Formula  Space group  Case  Method  Remark  Result
Cd₃Hg₆S₄Te₆Zn  Pm, No. 6  -  HSE06 hybrid DFT  doubtful: it includes the strain energy of another functional's geometry  mixing enthalpy with respect to R3m Cd₂Hg₃S₂Te₃ and R3m Zn₂Hg₃S₂Te₃ -7.592 meV/atom
Mg4Pd6SnPb  C2/m  -  SG4  -  mean atomic volume 16.5 Å³/atom
CuPSr  P6̄m2, No. 187  La atom occupying a Sr lattice site (LaSr), 1 in 8  LDA (VWN)  -  density of states within about 0.4 eV of the Fermi energy 0.309 states/eV per atom
LaCoZn  P-62m  (10-10) surface, 12.1 Å film  HSE06 hybrid DFT  -  density of states within about 0.2 eV of the Fermi energy 0.406 states/eV per atom
Au₃O₆Tl  C2/m, No. 12  Mn atom occupying an Au lattice site (MnAu) (site 2 of 2), 1 in 9  r2SCAN meta-GGA  doubtful: it includes the strain energy of another functional's geometry  energy of substitution -4.19 eV
CsH₅K₄  C2/m, No. 12  -  r2SCAN meta-GGA  -  formation enthalpy -0.27 eV per atom
AuPSr(100) slab  I4₁md, No. 109  4.3 Å film  HISS+SOC  doubtful: this k-mesh is coarse for a metal  conduction band minimum below the vacuum level 1.53 eV
Ag₃Ga₈Y₃  C2/m, No. 12  Ti atom occupying an Y lattice site (TiY) (17-fold site), 1 in 6  DFT-LDA  doubtful: it includes the strain energy of another functional's geometry  energy of substitution 2.14 eV
FeLa₂LiO₆  R3̄, No. 148  P atom occupying a Li lattice site (PLi), 1 in 4  vdW-DF  not the ground state  net spin magnetization integrated over the cell 14 Bohr magnetons; maximum site-projected spin moment 2.999 Bohr magnetons
Co₃Fe₂MnNi₆  P2/m, No. 10  Mo atom occupying a Fe lattice site (MoFe), 1 in 4  DFT (PBEsol)  -  energy of substitution 0.08 eV
Ga₃GeLa₃  Imm2, No. 44  neutral Ge monovacancy (VGe), 35-atom cell, from the pure elements  PET-OMAD-S (machine-learned potential)  -  formation energy 2.02 eV
vysotskite (PdS)  -  -  rVV10  -  calculated E_LUMO − E_HOMO 0.021 eV